Calculated properties

banalsite (Na2BaAl4Si4O16) (Iba2) / DFT (r2SCAN) / electron mass (along b) 0.48 m_e / electron mass (along c) 0.49 m_e / electron mass (along a) 0.49 m_e
BaCu5ZnP2 (P4/mmm) / DFT (r2SCAN) / field gradient Vzz (Ba) -6.11 ×10²¹ V/m² / field gradient's asymmetry (Ba) 0.00 / quadrupole coupling size (Ba) 34.9 MHz / highest NQR line (Ba) 17.4 MHz / field gradient Vzz (Zn) 1.27 ×10²¹ V/m² / field gradient's asymmetry (Zn) 0.00
NbV2W3Mo6 (Cmmm) / DFT (r2SCAN) / energy of formation -0.06 eV/atom
Ba3NdInS6 (R-3c) / r²SCAN+rVV10 / hole mass (in the ab plane) 1.9 m_e / hole mass (along c) 3.2 m_e